DFT results

Formula, Space group, Functional, r2SCAN+SOC band gap [eV], lab value
Sr2Ca2As2O, I4/mmm, r²SCAN+SOC, 1.38, -
YSbI6, C2, r²SCAN+SOC, 2.38, -
C12H10Cl2HgN4O2, P2/c, r²SCAN+SOC, 3.00, -
SrCaZr8(PO4)12, P-1, r²SCAN+SOC, 5.08, -
Cs2NaCoO4, P21/m, r²SCAN+SOC, 1.17, -
MnZn2H5, Imm2, r²SCAN+SOC, 0.94, -
CsAcO2, P63/mmc, r²SCAN+SOC, 3.06, -
S, P212121, r²SCAN+SOC, 1.76, "S (native sulfur, Fddd): band gap 2.6 eV (approximate)"
Ca4N2Te, Cmcm, r²SCAN+SOC, 1.07, -
KLaPo2, R-3m, r²SCAN+SOC, 1.04, -
C24H12B2N4O4, P-1, r²SCAN+SOC, 0.86, -
K7CaLu2B15O30, R32, r²SCAN+SOC, 4.74, -
C9H9N3O4, P-1, r²SCAN+SOC, 4.11, -
TeSeO4, Pmmn, r²SCAN+SOC, 2.98, -
YCuSe2, P1, r²SCAN+SOC, 0.91, -
Sr3SiH2, Cmcm, r²SCAN+SOC, 0.61, -
C3H3IO2, Cmce, r²SCAN+SOC, 2.64, -
LaAuTeS, Pbcm, r²SCAN+SOC, 0.78, -
C14H14BrNO3, P-1, r²SCAN+SOC, 2.72, -
Ag2MgSnS4, I-4, r²SCAN+SOC, 1.25, -
Cs2TaSeBr5, I4mm, r²SCAN+SOC, 1.79, -
RbCaCl3, I4/mcm, r²SCAN+SOC, 6.11, -
C14H14N4O7, P21, r²SCAN+SOC, 1.91, -
C34H44, P-1, r²SCAN+SOC, 1.58, -